formula, space group, system, functional, computed smallest direct gap [eV]
hexagonal yttrium gallium aluminum nitride (YGaAlN3), #186, on the lattice of ScGaAlN3, GGA-PBEsol, 2.653